{"compound": "5-layer stack of H-MoTe2 in AbA BcB CaC AbA CaC stacking", "system": "site letters run upward through the stack, cations lowercase and anions uppercase", "method": "rev-vdW-DF2", "remark": "not checked against measurements", "V_2 − V_1 (mean electrostatic potential at each layer's atoms, layers numbered from the bottom) [mV]": -47.7, "V_3 − V_2 (mean electrostatic potential at each layer's atoms, layers numbered from the bottom) [mV]": -58.9, "V_4 − V_3 (mean electrostatic potential at each layer's atoms, layers numbered from the bottom) [mV]": -54.2, "V_5 − V_4 (mean electrostatic potential at each layer's atoms, layers numbered from the bottom) [mV]": 43.2}
{"compound": "MoS2 6-layer with stacking sequence AbA/BcB/AbA/CaC/AbA/BcB", "system": "site letters run upward through the stack, cations lowercase and anions uppercase", "method": "rev-vdW-DF2", "remark": "not checked against measurements", "V_2 − V_1 (mean electrostatic potential at each layer's atoms, layers numbered from the bottom) [mV]": -51.4, "V_3 − V_2 (mean electrostatic potential at each layer's atoms, layers numbered from the bottom) [mV]": 61.8, "V_4 − V_3 (mean electrostatic potential at each layer's atoms, layers numbered from the bottom) [mV]": 62.3, "V_5 − V_4 (mean electrostatic potential at each layer's atoms, layers numbered from the bottom) [mV]": -62.4, "V_6 − V_5 (mean electrostatic potential at each layer's atoms, layers numbered from the bottom) [mV]": -71.7}